DFT (r2SCAN) gives Si replacing Al (next to 2 Al and 6 Cu) in monoclinic Ca2Cu7Al3 [No. 10] (1 in 6) a substitutional energy of -0.06 eV.
vdW-DF3-opt1 predicts that Cd replacing Bi in monoclinic ScBi2AlO6 [No. 14] (1 in 8) (remark: doubtful: it includes the strain energy of another functional's geometry) has a substitutional energy of 1.32 eV.
DFT (r2SCAN) gives N substituting for S (site 2 of 3) in Ta2PdS6 [C2/m] (1 in 18) (remark: doubtful: it includes the strain energy of another functional's geometry) a substitutional energy of 2.07 eV.
PET-OMat-S (machine-learned potential) gives Pt substituting for Ag (next to 11 Ag and 1 As) in Ag8As [I4/mmm] (1 in 24) a substitutional energy of -0.17 eV.
OFR2 predicts that Ca replacing Y (next to 12 Si) in hexagonal Y2RhSi3 [No. 194] (1 in 8) (remark: doubtful: it includes the strain energy of another functional's geometry) has a substitutional energy of 1.04 eV.
PET-OMat-S (machine-learned potential) predicts that Mn substituting for Ti in Ti2PtNiCu2Al2 [P-4m2] (1 in 8) has a substitutional energy of 1.07 eV.
BEEF-vdW gives S replacing N (site 1 of 3) in orthorhombic Hf2Zr4CN5 [No. 47] (1 in 20) (remark: doubtful: it includes the strain energy of another functional's geometry) a substitutional energy of 2.16 eV.
DFT (LDA) predicts that Ag replacing Au in triclinic Au2Cu13 [No. 2] (1 in 4) (remark: doubtful: it includes the strain energy of another functional's geometry) has a substitutional energy of 0.37 eV.
PET-OMat-S (machine-learned potential) predicts that As replacing Ge (9-fold site) in orthorhombic NiCo2Ge2 [No. 51] (1 in 12) has a substitutional energy of 0.20 eV.
DFT-PBEsol predicts that In substituting for Si in Y2Cu3Si [Pmm2] (1 in 4) has a substitutional energy of 1.00 eV.
MACE-MPA-0 (machine-learned potential) gives Ge substituting for Sb in Y8Sb3Te4S [R-3m] (1 in 6) a substitutional energy of -0.03 eV.
DFT (r2SCAN) predicts that Pt replacing Ir in orthorhombic YIrZn [No. 63] (1 in 12) has a substitutional energy of -0.92 eV.
PET-OMat-S (machine-learned potential) gives N replacing S (next to 2 Mo and 1 Nb) in monoclinic NbMo3S3Se5 [No. 8] (1 in 6) (remark: doubtful: it includes the strain energy of another functional's geometry) a substitutional energy of 1.45 eV.
PET-MAD-S 1.6 (machine-learned potential) predicts that Lu substituting for La in LaRuFeP2 [I-4m2] (1 in 5) has a substitutional energy of 1.31 eV.
DFT-PBEsol predicts that Ir replacing Pt in tetragonal Ti2Pt2Pd [No. 127] (1 in 12) has a substitutional energy of 0.23 eV.
DFT (r2SCAN) gives Sn substituting for P in NiAs-type AlP [P63/mmc] (1 in 18) (remark: doubtful) a substitutional energy of 2.50 eV.